| Compound | Space group | Method | Remark | Average electron effective mass [m₀] |
|---|---|---|---|---|
| Cs2MoCl5 | P4/mmm | r²SCAN | not the ground state; doubtful | 0.48 |